Simulation summary

Task: estimate the LAK on r2SCAN geometries result for a Zn atom (bonded to 5 O at 1.99 to 2.20 Å) in amorphous InGaZnO₄ (no defects, quench #6) (remark: such values missed their lab check; a learned potential made the glass).
Answer: ⁶⁷Zn quadrupolar coupling constant C_Q 13.4 MHz

Task: estimate the rev-vdW-DF2 result for crystalline GeBr₄ (molecular crystal, space group Pa-3, 8 formula units per primitive cell) (remark: this method missed its lab check on differences between like compounds; melting and decomposition are ignored; this functional's sublimation energies depend on the pseudopotentials).
Answer: decimal logarithm of the saturated vapour pressure in Pa at -50 °C -0.8, decimal logarithm of the saturated vapour pressure in Pa at 0 °C 1.8, decimal logarithm of the saturated vapour pressure in Pa at 25 °C 2.8, decimal logarithm of the saturated vapour pressure in Pa at 50 °C 3.6 and sublimation point at 1 Torr 281 K

Task: estimate the ωB97M-V//ωB97X-D3(BJ) result for gaseous Cu(NMe2)2 (name: bis(dimethylamido)copper) (remark: a ground state's spin is unsure; spin-contaminated).
Answer: ΔE_relax (cation, neutral geometry → cation geometry) -0.08 eV

Q: What does detailed balance with unit sticking on optB88-vdW//rev-vdW-DF2 give for CH₃F_ads on cobalt (0001) (remark: the same calculation in rev-vdW-DF2 missed its lab check on binding energies)?
A: The log10 k_des(200 °C) in s⁻¹ is 11.8, the log10 k_des(300 °C) in s⁻¹ is 12.1 and the log10 k_des(400 °C) in s⁻¹ is 12.3.

Task: estimate the rev-vdW-DF2 result for the band of the Si-H stretch of SiH bonded to three C (3 modes per cell) at the reacting site after the step Si-H* + SiMe3(NMe2) → Si-SiMe3* + HNMe2 on 4H-SiC(0001), with one H on each top Si atom (1.0 nm² cell) (remark: not checked against measurements; the product may have lower forms).
Answer: surface-normal component of the infrared intensity per cell 13 km/mol

Q: What does PBE0-D3(BJ)/SMD//B3LYP-D4 give for the reaction of the HF₂⁻ anion with Si(OSiH₃)F₂–OSiH₃ (model compound for SiO₂) that cleaves the Si–O linkage in water (3 extra explicit H2O, [etchant] = 1 M, second alternative to the lowest path found, associative) (remark: this method missed its lab check)?
A: The Gibbs free energy of activation ΔG‡ at 25 °C for the greatest climb from the reactants or any previously reached minimum is 39.9 kJ mol⁻¹.

Task: estimate the PBE0-D3(BJ)//ωB97X-D3(BJ) result for the dissociative attachment of a free electron to MnCl₂ (gas phase, products MnCl⁻ and Cl) (remark: not checked against measurements).
Answer: thermochemical threshold E_th(0 K) 3.27 eV

Task: estimate the ωB97M-V//ωB97X-D3(BJ) result for the gas-phase dissociative ionization e⁻ + ZnMe(OAc) → ZnMe⁺ + OAc + 2 e⁻ (remark: not checked against measurements).
Answer: thermochemical threshold E_th(0 K) 11.87 eV